Calculated properties

| compound | space group | case | theory | remark | result |
|---|---|---|---|---|---|
| SrS2O6 | - | chlorine on the sulfur site (Cl_S) in a sheet, x_Cl = 25% | DFT (PBEsol) | doubtful | electron affinity 5.52 eV |
| Hg3ZrSe2Cl6 | P2_1/c | cadmium on the mercury site (Cd_Hg) (site 1 of 2), 1 of 6 replaced | rVV10 | - | lattice constant a 6.521 Å; lattice parameter b 7.481 Å; cell parameter along the c axis 13.59 Å; average of the 2 shortest interatomic distances from the doping site 2.644 Å; per-atom volume change ΔV/V0 -0.192 % |
| Hf3Ta4C7 | P1 | neutral carbon monovacancy (V_C) (site 1 of 7), periodic cell with 42 atoms | DFT (PBEsol) | doubtful: it relaxed to a cell whose proportions differ from the given one's by over 8% | average DOS within approximately ±0.4 eV of the Fermi level 0.245 states/eV per atom |
| Hf2ZrNi2Si3 | C2/m | gallium on the silicon site (Ga_Si) (next to 1 Hf, 3 Ni, 1 Si and 4 Zr), x_Ga = 16.7% | TM | - | average DOS within approximately ±0.4 eV of the Fermi level 0.597 states/eV per atom |
| Mg2BiO4 | I4_1/amd | neutral interstitial carbon atom (C_i), 28-atom cell, chemical potentials of the pure elements | r²SCAN+SOC | doubtful: it includes the strain energy of another functional's geometry | E_form 0.01 eV |
| SrIrPdGa2 | P4/nmm | - | r2SCAN meta-GGA | - | formation energy from the elements -0.72 eV atom⁻¹ |
| Sr2TeBr2 | R-3m | sheet, 2 layers | r²SCAN+D3(BJ) | - | cleaving energy 0.17 J/m² |
| Fe2NiAs | I-4 | - | optB88-vdW | - | magnetic moment per atom 1.02 μ_B/atom |